According to DD-PBE0 on HSE06 geometries, a native hafnium interstitial (Hf_i) in monoclinic hafnium dioxide [No. 14] (charge +1, spin 1/2, about C1 symmetry, nucleus: O with 4 Hf at 2.12 to 2.23 Å, 4.66 Å from the atom with the most spin) has an isotropic ¹⁷O hyperfine constant A_iso of -5.71 MHz, an anisotropic ¹⁷O hyperfine coupling constant b (A∥ = a + 2b) of -1.91 MHz, a ¹⁷O NQCC of -0.57 MHz and a site spin magnetisation (Voronoi-cell integration) of 0.015 electrons.
At the r2SCAN on HSE06 geometries level, a chromium atom occupying a gallium lattice site (Cr_Ga) in InGaZnO4 (indium gallium zinc oxide) [No. 10] (Ga and Zn ordered in rows, charge +1, spin 1, about Cs symmetry, nucleus: O with 1 Cr at 1.90 Å and 3 In at 2.23 to 2.27 Å, 1.9 Å from the atom with the most spin) (remark: in a test radical the isotropic part was over 25% off the all-electron value) shows an isotropic ¹⁷O hyperfine constant A_iso of -0.35 MHz and an anisotropic ¹⁷O hyperfine coupling constant b (A∥ = a + 2b) of 1.51 MHz.
According to PBEsol on HSE06 geometries, an aluminum atom occupying a titanium lattice site (Al_Ti) in rutile titanium(IV) oxide [No. 136] (charge +1, spin 1, about Cs symmetry, nucleus: O with 1 Al at 1.95 Å and 2 Ti at 2.15 Å, with the most spin, mean of 2 alike) has an isotropic ¹⁷O hyperfine constant A_iso of -11.9 MHz, an anisotropic ¹⁷O hyperfine coupling constant b (A∥ = a + 2b) of -45.3 MHz, a ¹⁷O NQCC of -8.69 MHz and a site spin magnetisation (Voronoi-cell integration) of 0.620 electrons.
At the HSE06 level, gold at an interstitial site (Au_i) in quartz (silicon(IV) oxide) [No. 154] (charge 0, spin 1/2, about C1 symmetry, nucleus: O with 2 Si at 1.62 to 1.63 Å, 3.07 Å from the atom with the most spin) (remark: this charge is never the stable one) shows an isotropic ¹⁷O hyperfine constant A_iso of -13.3 MHz, an anisotropic ¹⁷O hyperfine coupling constant b (A∥ = a + 2b) of -1.30 MHz, a ¹⁷O NQCC of -5.47 MHz, a ηQ of 0.25, a site spin magnetisation (Voronoi-cell integration) of 0.016 electrons and an atomic s spin population ρs (PAW sphere) of 0.001 electrons.
At the HSE06 level, interstitial N in bixbyite In2O3 [Ia-3] (charge 0, spin 1/2, about C1 symmetry, nucleus: O with 4 In at 2.13 to 2.24 Å, 2.88 Å from the atom with the most spin) shows an isotropic ¹⁷O hyperfine constant A_iso of -5.62 MHz, an anisotropic ¹⁷O hyperfine coupling constant b (A∥ = a + 2b) of -3.15 MHz, a ¹⁷O NQCC of 1.62 MHz, a ηQ of 0.62, a site spin magnetisation (Voronoi-cell integration) of 0.016 electrons and an atomic s spin population ρs (PAW sphere) of 0.001 electrons.
At the PBEsol on HSE06 geometries level, an aluminum-site vacancy (V_Al) in corundum (aluminium oxide) (charge +3, spin 2, about C1 symmetry, nucleus: O with 4 Al at 1.87 to 1.99 Å, 2.31 Å from the atom with the most spin) (remark: a lower, rearranged state exists; the state is in doubt; the ground state is unsure) shows an isotropic ¹⁷O hyperfine constant A_iso of -4.51 MHz, an anisotropic ¹⁷O hyperfine coupling constant b (A∥ = a + 2b) of -6.35 MHz, a ¹⁷O NQCC of 2.99 MHz and a site spin magnetisation (Voronoi-cell integration) of 0.155 electrons.
According to DD-PBE0 on HSE06 geometries, an antimony atom occupying a hafnium lattice site (Sb_Hf) in HfZrO4 (hafnium zirconate) [No. 7] (polar orthorhombic phase, Hf and Zr in alternate (001) planes, charge -2, spin 1/2, about C1 symmetry, nucleus: O with 1 Hf at 2.01 Å and 2 Zr at 2.08 to 2.17 Å, 2.17 Å from the atom with the most spin) (remark: this charge is never the stable one; a lower, rearranged state exists) has an isotropic ¹⁷O hyperfine constant A_iso of -1.23 MHz, an anisotropic ¹⁷O hyperfine coupling constant b (A∥ = a + 2b) of -4.98 MHz, a ¹⁷O NQCC of 0.53 MHz and a site spin magnetisation (Voronoi-cell integration) of 0.067 electrons.
At the r2SCAN on HSE06 geometries level, a pair made of a boron atom occupying a carbon lattice site and oxygen at an interstitial site (B_C–O_i) in 4H-carborundum (4H polytype, charge 0, spin 1/2, on the hexagonal site of C, about Cs symmetry, nucleus: O with 1 B at 1.40 Å and 2 Si at 1.63 to 1.85 Å, part of the defect, 1.4 Å from the atom with the most spin) (remark: this charge is never the stable one; in a test radical the isotropic part was over 25% off the all-electron value) shows an isotropic ¹⁷O hyperfine constant A_iso of -72.2 MHz and an anisotropic ¹⁷O hyperfine coupling constant b (A∥ = a + 2b) of -14.5 MHz.
According to r2SCAN on HSE06 geometries, a carbon atom occupying an oxygen lattice site (C_O) in wurtzite zinc monoxide (charge 0, spin 1, about C1 symmetry, nucleus: O with 4 Zn at 1.97 to 1.98 Å, 3.19 Å from the atom with the most spin) (remark: in a test radical the isotropic part was over 25% off the all-electron value) has an isotropic ¹⁷O hyperfine constant A_iso of -9.64 MHz and an anisotropic ¹⁷O hyperfine coupling constant b (A∥ = a + 2b) of -4.09 MHz.
According to HSE06, a gallium–oxygen divacancy (V_Ga–V_O) in beta-gallia [No. 12] (charge 0, spin 1/2, on the Ga site with 4 O at a mean 1.84 Å and the O site with 3 Ga at a mean 1.91 Å, about Cs symmetry, nucleus: O with 2 Ga at 1.96 to 1.98 Å, with the most spin) has an isotropic ¹⁷O hyperfine constant A_iso of -48.0 MHz, an anisotropic ¹⁷O hyperfine coupling constant b (A∥ = a + 2b) of -136 MHz, a ¹⁷O NQCC of -14.6 MHz, a ηQ of 0.31, a site spin magnetisation (Voronoi-cell integration) of 0.933 electrons and an atomic s spin population ρs (PAW sphere) of 0.013 electrons.
According to DD-PBE0 on HSE06 geometries, a lanthanum-site vacancy (V_La) in hexagonal lanthanum(III) oxide [No. 164] (charge -2, spin 1/2, about Cs symmetry, nucleus: O with 1 O at 2.41 Å and 6 La at 2.73 to 2.87 Å, with the most spin) (remark: this charge is never the stable one; the state is in doubt) has an isotropic ¹⁷O hyperfine constant A_iso of -52.4 MHz, an anisotropic ¹⁷O hyperfine coupling constant b (A∥ = a + 2b) of -100 MHz, a ¹⁷O NQCC of -11.7 MHz and a site spin magnetisation (Voronoi-cell integration) of 0.671 electrons.
According to r2SCAN on HSE06 geometries, a silicon-on-hafnium antisite (Si_Hf) in HfSiO4 (hafnium(IV) silicate) [No. 141] (charge -1, spin 1/2, about C1 symmetry, nucleus: O with 2 Si at 1.66 to 1.74 Å and 1 Hf at 2.29 Å, 1.74 Å from the atom with the most spin) (remark: in a test radical the isotropic part was over 25% off the all-electron value) has an isotropic ¹⁷O hyperfine constant A_iso of -66.6 MHz and an anisotropic ¹⁷O hyperfine coupling constant b (A∥ = a + 2b) of -7.60 MHz.
According to r2SCAN on HSE06 geometries, a carbon atom occupying an oxygen lattice site (C_O) in monoclinic zirconium oxide (charge -1, spin 1/2, on the O site with 4 Zr at a mean 2.21 Å, about C1 symmetry, nucleus: O with 4 Zr at 2.14 to 2.28 Å, 2.68 Å from the atom with the most spin) (remark: this charge is never the stable one; in a test radical the isotropic part was over 25% off the all-electron value) has an isotropic ¹⁷O hyperfine constant A_iso of -6.88 MHz and an anisotropic ¹⁷O hyperfine coupling constant b (A∥ = a + 2b) of -4.45 MHz.